Compound & Symmetry & Case & Method & Remark & Result & measured \\
\hline
GaAlAs2 & P3m1, No. 156 & neutral Ga vacancy (V(Ga)) (site 1 of 3), pure-element reservoirs, 36-atom supercell & PET-OMat-S+D3(BJ) (machine-learned potential) & - & formation energy E_f 3.23 eV & - \\
(10-10)-oriented hexagonal LiI surface & - & thickness t = 4.0 Å & PBE+D3(BJ) & - & specific surface energy 0.22 J/m^2 & - \\
BaSrNb2O6 & Fm-3m, No. 225 & Y-on-Sr substitution (Y(Sr)), 1-in-4 replacement & PBE & - & lattice parameter along the a axis 8.202 Å; average nearest-neighbor distance at the 12-coordinate dopant site 2.852 Å; change in cell volume per atom 0.323 % & - \\
In3PAs2 & I-4m2 & Pb substituting for In (next to 4 As), under -1.5% of biaxial strain in the (001) plane, 16.7% Pb & HSE06 & - & calculated E_gap (HOMO-LUMO) 0.000 eV & - \\
chalcopyrite CuGaSe2 & I-42d & (110) surface, 8.0 Å film & HSE06+D3(BJ) & - & calculated band-gap energy 1.99 eV & bulk CuGaSe2 (chalcopyrite, I-42d): band gap 1.7 eV (298 K) \\
(010)-oriented TiNiGe2 surface & Pmn21, No. 31 & thickness t = 11.5 Å & LDA & - & work function 4.25 eV & - \\
(100)-oriented Sn2GeSiO8 surface & Cmm2, No. 35 & thickness t = 9.6 Å & PBE & - & CBM depth below vacuum 6.02 eV & - \\
α-MoSi2 & I4/mmm & (100) surface, 4.8 Å film & LDA & doubtful: it includes the strain energy of another functional's geometry & specific surface energy 3.01 J/m^2 & - \\
TiSiC2 & P3m1, No. 156 & (0001) biaxial strain ε_∥ = -1.5%, ordered-cell indexing & PBEsol & - & lattice parameter along the a axis 3.131 Å; c 10.67 Å & - \\
Cu2InAlO4 & P-3m1, No. 164 & - & PBEsol & - & enthalpy of formation -1.54 eV/atom & - \\
Si5CGe4 & Imm2, No. 44 & - & PBEsol & - & lattice parameter along the a axis 3.739 Å; lattice parameter b 18.89 Å; c 5.284 Å & - \\
AlInN2 & Cm, No. 8 & - & PW91 & doubtful: it includes the strain energy of another functional's geometry & enthalpy of formation -0.65 eV/atom & - \\
(100)-oriented PdNiSi2 surface & Pmn21, No. 31 & thickness t = 8.5 Å & PBEsol & - & density of states within about 0.2 eV of the Fermi energy 0.399 states/eV per atom & - \\
NiPS3 & C2/m & Bi substituting for S (site 1 of 2), 1 in 18 & PBE+D3(BJ) & doubtful & total spin magnetic moment of the cell 0.169 μB; largest atomic spin magnetic moment 1.054 μB & - \\
Hf2ZrS2Se4 & - & Nb-on-Hf substitution (Nb(Hf)) (next to 1 S and 5 Se) in a sheet, 1-in-6 replacement & PBE & - & work function 5.27 eV & - \\
MoAsP & Cm & - & PET-MAD-S 1.6 (machine-learned potential) & - & arithmetic mean of the Voigt and Reuss shear moduli 93.44 GPa; VRH Young's modulus 228.1 GPa; highest Gamma-point phonon wavenumber of the calculated cell 358.2 cm⁻¹; mixing enthalpy with respect to C2/m MoP2 and C2/m MoAs2 24.77 meV atom⁻¹; Poisson's ratio (Hill) 0.220; speed of sound (longitudinal, polycrystalline) 6.105 km/s & - \\
BaHfAl4 & F-43m, No. 216 & Ta-on-Hf substitution (Ta(Hf)), 1-in-4 replacement & WC & doubtful: it includes the strain energy of another functional's geometry & substitution energy E_sub 1.38 eV & - \\
SnSiO4 & I41/amd, No. 141 & neutral Sn vacancy (V(Sn)), 36-site supercell & PBE & - & avg. 1NN radial relaxation around the defect (+ outward, − inward) 0.116 Å; largest host-atom relaxation distance 0.152 Å & - \\
YSc2In2N5 & C2/m & - & PBE & - & arithmetic mean of the Voigt and Reuss shear moduli 99.77 GPa; VRH Young's modulus 250.2 GPa; Poisson's ratio (Hill) 0.254; speed of sound (longitudinal, polycrystalline) 6.979 km/s; shear sound speed (polycrystalline) 4.007 km/s & - \\
In4Sb2AsP & P-42m, No. 111 & - & PBE & - & crystallographic density D_x 5.228 g cm⁻³; mean NN distance 2.699 Å; lattice parameter along the a axis 6.348 Å; c 6.375 Å; average distance from Sb to its 4 nearest neighbors 2.832 Å; average distance from P to its 4 nearest neighbors 2.643 Å & - \\
Pd5AlI2 & I4/mmm & sheet, 1 layer & PBE & - & work function 4.35 eV & - \\
Na2TaNbO6 & R3, No. 146 & - & BLYP & doubtful: it includes the strain energy of another functional's geometry & enthalpy of formation -2.68 eV/atom & - \\
Co4Al3Ga & Im-3m, No. 229 & - & PET-OMat-S (machine-learned potential) & - & arithmetic mean of the Voigt and Reuss shear moduli 90.58 GPa; VRH Young's modulus 231.7 GPa; highest Gamma-point phonon wavenumber of the calculated cell 374.9 cm⁻¹; mixing enthalpy with respect to Pm-3m CoGa and Pm-3m CoAl -0.389 meV atom⁻¹; Poisson's ratio (Hill) 0.279; speed of sound (longitudinal, polycrystalline) 6.559 km/s & - \\
WSSe & P3m1 & sheet, 1 layer & PBE+D3(BJ) & doubtful & CBM depth below vacuum 3.95 eV & - \\